r2SCAN+SOC predicts that a Vac_{Pd}× center in cubic PdPt₆Mg (Fm3̄m, cubic) (32-atom supercell) has an average DOS within approximately ±0.4 eV of the Fermi level of 0.920 states/eV per atom.

r2SCAN+D3(BJ) predicts that an As_{S} center (site 2 of 5) in monoclinic ordered HfS₁.₂₅Se₀.₅Te₀.₂₅ (Cm, monoclinic) (on 1 of 20 sublattice sites) has an average DOS within approximately ±0.4 eV of the Fermi level of 0.085 states/eV per atom.

LDA predicts that a Ga_{In} center (site 3 of 3) in orthorhombic SnIn₈Ca₂ (Cmmm, orthorhombic) (on 1 of 24 sublattice sites) has an average DOS within approximately ±0.4 eV of the Fermi level of 0.502 states/eV per atom.

HSE06 gives a Mg_{Au}× center in orthorhombic AuMg₂ (Pnma, orthorhombic) (24-atom supercell) an average DOS within approximately ±0.4 eV of the Fermi level of 0.298 states/eV per atom.